Simulation summary

| compound | symmetry | case | method | remark | energy of formation [eV] |
|---|---|---|---|---|---|
| NbSSe | Pm | neutral Nb vacancy (next to 4 S and 2 Se), 36-atom cell, from the pure elements | PET-MAD-S 1.6 (machine-learned potential) | doubtful: it includes the strain energy of another functional's geometry | 5.21 |
| TiMoC | P3m1, no. 156 | neutral carbon vacancy defect (VC), 27-atom cell, μi = μi(pure element) | DFT (PBE) | doubtful: it includes the strain energy of another functional's geometry | 2.15 |
| Ta2WMoN4 | P-6m2, no. 187 | neutral tungsten vacancy defect (VW), 32-atom cell, μi = μi(pure element) | DFT-LDA | doubtful: it includes the strain energy of another functional's geometry | 2.61 |
| WSiC2 | R3m, no. 160 | neutral silicon vacancy defect (VSi), 28-atom cell, μi = μi(pure element) | DFT (PBE) | doubtful: it includes the strain energy of another functional's geometry | 3.38 |
| ScGa2AlN4 | P-42m, no. 111 | neutral aluminum-on-scandium antisite defect (AlSc), 32-atom cell, μi = μi(pure element) | DFT (PBE) | - | 0.16 |
| Hf2Ti2C3N | R3m, no. 160 | neutral carbon vacancy defect (VC) (site 3 of 3), 32-atom cell, μi = μi(pure element) | DFT (PBEsol) | - | 1.47 |
| Ge3Si3N8 | R3, no. 146 | neutral germanium vacancy defect (VGe), 28-atom cell, μi = μi(pure element) | DFT (PBEsol) | - | 8.49 |
| MoSTe | - | neutral tellurium vacancy defect (VTe) in a sheet, biaxial strain ε∥ = +1%, cell size 36 atoms, pure-element references | DFT (PBEsol) | doubtful: it includes the strain energy of another functional's geometry | 2.31 |